First-principles data

At the PBEsol level, BaAlCu2 (R3m) (on the lattice of BaMgCu2) shows a density of states within about 0.2 eV of the Fermi level of 0.742 states/eV per atom, a mean Fermi velocity of 4.515 10⁵ m/s, a Drude plasma energy (mean over directions) of 4.763 eV, a Drude plasma energy (in the basal plane) of 5.538 eV, a Drude plasma energy (along c) of 2.595 eV and a resistivity times mean free path, ρλ (mean over directions) of 13.92 10⁻¹⁶ Ω m².

According to HSE06+D3(BJ), HfTe2 (hafnium ditelluride) (#166) has a density of states within about 0.2 eV of the Fermi level of 0.164 states/eV per atom.